{"compound": "GaCoRhMn", "space_group": "F4̄3m", "system": "(110) facet, thickness t = 4.1 Å", "method": "HSE06", "net magnetic moment μ [μ_B/atom]": 1.49}
{"compound": "La₆Sb₅Se", "space_group": "C2/m", "method": "LDA", "remark": "doubtful", "DOS within ~0.4 eV of E_F [states/eV per atom]": 0.245}
{"compound": "Al₃Zr₂", "space_group": "P4/m", "method": "r2SCAN", "V/N [Å³/atom]": 18.6}
{"compound": "ordered Ga₀.₄Al₀.₆P₀.₂As₀.₈", "space_group": "R3m", "system": "point defect Al_{P} (q = 0), 70 atoms/cell", "method": "GW (G0W0@r2SCAN)", "calculated largest energy gap near the Fermi level [eV]": 1.121}
{"compound": "VBaAsO₆", "space_group": "P312", "method": "SevenNet-0 (machine-learned potential)", "softest optical mode frequency at q = 0 (negative if unstable) [cm-1]": 73.05}
{"compound": "PtZr₃N", "space_group": "Cmcm", "system": "(110) facet, thickness t = 9.6 Å", "method": "PBEsol", "work function [eV]": 3.27}
{"compound": "FeSc₃C₄", "space_group": "Immm", "method": "HSE06", "DOS within ~0.2 eV of E_F [states/eV per atom]": 0.166, "spin polarization around the Fermi energy [%]": 2.31, "maximum site-projected spin moment [μ_B]": 2.604}
{"compound": "RhCa₈", "space_group": "Fm3̄m", "method": "HSE06", "remark": "doubtful: it includes the strain energy of another functional's geometry", "heat of formation [eV atom⁻¹]": -0.15}